Computed values

We ran DFT-LDA on zinc blende GaN with Zn on 37.5% of the cation sites and Mo on 12.5% of the cation sites (stress-free, one quasi-random Ga24Zn18Mo6N48 cell) (remark: not checked against measurements) and found that its lattice constant a is 4.514 Å. When polar orthorhombic (Pca21) Hf0.5Zr0.5O2 with Mg on 6.25% of the cation sites and Ta on 12.5% of the cation sites (stress-free, one quasi-random Hf13Zr13Ta4Mg2O64 cell) is calculated with DFT (PBEsol) (remark: not checked against measurements), the lattice constant a is 5.229 Å, the lattice constant b is 5.005 Å and the lattice constant c is 5.039 Å. When rock salt-type GaN:Ca,Nb (25% Ca, 12.5% Nb, relative to all cations) (fully relaxed, single Ga30Ca12Nb6N48 SQS) is calculated with DFT-LDA (remark: not checked against measurements), the lattice constant a is 4.468 Å. Experimentally, BP (F-43m) has a = 4.537 Å (zinc blende). We ran r2SCAN meta-GGA on BP (F-43m) and found that its lattice constant a is 4.535 Å.